First-principles data

r2SCAN run on RuLaGe [P4/nmm] finished: mean density of states in a window of roughly ±0.2 eV centred on EF = 0.768 states/eV per atom, ħω_p (directional average) = 3.243 eV, ħω_p,ab = 3.071 eV, c-axis Drude plasma frequency = 3.563 eV, ρ0λ averaged over transport directions = 15.80 10⁻¹⁶ Ω m², ρλ figure of merit for basal-plane transport = 17.41 10⁻¹⁶ Ω m²
HSEsol run on Sn3Mo2Si [Fmm2] finished: mean density of states in a window of roughly ±0.2 eV centred on EF = 0.248 states/eV per atom
HISS run on Sc2AlIn [Fm-3m], on the lattice of Sc2ZnIn finished: mean density of states in a window of roughly ±0.2 eV centred on EF = 0.388 states/eV per atom, average band velocity magnitude at EF = 4.553 10⁵ m/s
MS-B86bl run on V3Au5 [Amm2] finished: mean density of states in a window of roughly ±0.2 eV centred on EF = 0.727 states/eV per atom, electron spin polarization in an energy window around EF = 24.42 %, max. atomic spin moment ms = 2.037 Bohr magnetons
SCAN run on B2 PdAl [Pm-3m], +2.25% shear strain between [110] and [001] finished: mean density of states in a window of roughly ±0.2 eV centred on EF = 0.298 states/eV per atom, average band velocity magnitude at EF = 10.89 10⁵ m/s, strain energy Es = 2.091 meV atom⁻¹, shearing stress = 2.197 GPa
LDA run on Cu3Rh [Pmmm] finished: mean density of states in a window of roughly ±0.2 eV centred on EF = 0.853 states/eV per atom, average band velocity magnitude at EF = 3.416 10⁵ m/s
LDA run on MgAg5 [R32] finished: mean density of states in a window of roughly ±0.2 eV centred on EF = 0.276 states/eV per atom
PBEsol run on GaIrMg [I4mm], biaxially strained by +2% in the (001) plane finished: mean density of states in a window of roughly ±0.2 eV centred on EF = 0.488 states/eV per atom, average band velocity magnitude at EF = 3.509 10⁵ m/s, strain energy Es = 7.445 meV atom⁻¹, average in-plane stress (tensile positive) = 3.533 GPa
PBEsol run on PbInCuTe3Se [P1], same cell size and shape as CuInSnTe3Se finished: mean density of states in a window of roughly ±0.2 eV centred on EF = 0.287 states/eV per atom
HSE06+D3(BJ) run on 1T-TaTe2 [P-3m1] finished: mean density of states in a window of roughly ±0.2 eV centred on EF = 0.444 states/eV per atom, average band velocity magnitude at EF = 6.946 10⁵ m/s
HSE06 run on ZnRu2W [Fm-3m], at p = 5 GPa finished: mean density of states in a window of roughly ±0.2 eV centred on EF = 0.067 states/eV per atom
MS0 run on Pt2CoNi [C2/m] finished: mean density of states in a window of roughly ±0.2 eV centred on EF = 0.371 states/eV per atom, average band velocity magnitude at EF = 6.631 10⁵ m/s, electron spin polarization in an energy window around EF = 0.00 %, max. atomic spin moment ms = 2.091 Bohr magnetons
PBEsol run on HfTiN2 [R-3m] finished: mean density of states in a window of roughly ±0.2 eV centred on EF = 0.387 states/eV per atom, average band velocity magnitude at EF = 6.660 10⁵ m/s, ħω_p (directional average) = 7.280 eV, ħω_p,ab = 7.492 eV, c-axis Drude plasma frequency = 6.836 eV, ρ0λ averaged over transport directions = 7.133 10⁻¹⁶ Ω m²
WC run on InBSb2 [P-4m2], -0.8% uniaxial strain parallel to [001] finished: mean density of states in a window of roughly ±0.2 eV centred on EF = 0.129 states/eV per atom
rev-vdW-DF2 run on NiV5 [Cmmm], at p = 3 GPa finished: mean density of states in a window of roughly ±0.2 eV centred on EF = 1.229 states/eV per atom
PBEsol run on SnAg4Sb [P4/mmm], biaxially strained by +0.5% in the (110) plane finished: mean density of states in a window of roughly ±0.2 eV centred on EF = 0.319 states/eV per atom, strain energy Es = 0.350 meV atom⁻¹, average in-plane stress (tensile positive) = 0.657 GPa
MS-PBEl run on InBPAs [Pmm2] finished: mean density of states in a window of roughly ±0.2 eV centred on EF = 0.034 states/eV per atom
HSE06 run on Ga4PtZn3 [P4/mmm] finished: mean density of states in a window of roughly ±0.2 eV centred on EF = 0.320 states/eV per atom
HSE06 run on Zr3S4Te2 [P-3m1], at p = 1.5 GPa finished: mean density of states in a window of roughly ±0.2 eV centred on EF = 0.145 states/eV per atom
r2SCAN run on SnZr2 [I4/mmm] finished: mean density of states in a window of roughly ±0.2 eV centred on EF = 0.534 states/eV per atom, average band velocity magnitude at EF = 2.972 10⁵ m/s, ħω_p (directional average) = 2.514 eV, ħω_p,ab = 2.167 eV, c-axis Drude plasma frequency = 3.094 eV, ρ0λ averaged over transport directions = 32.29 10⁻¹⁶ Ω m²
LDA run on Cd2Y [Fd-3m], on the lattice of Mg2Y finished: mean density of states in a window of roughly ±0.2 eV centred on EF = 1.055 states/eV per atom
LDA run on ZrCu2P2 [P-3m1] finished: mean density of states in a window of roughly ±0.2 eV centred on EF = 0.145 states/eV per atom
LDA run on AuPtTi6 [Pm-3] finished: mean density of states in a window of roughly ±0.2 eV centred on EF = 1.178 states/eV per atom
HSE06 run on ZrTiSi [P4/nmm] finished: mean density of states in a window of roughly ±0.2 eV centred on EF = 0.665 states/eV per atom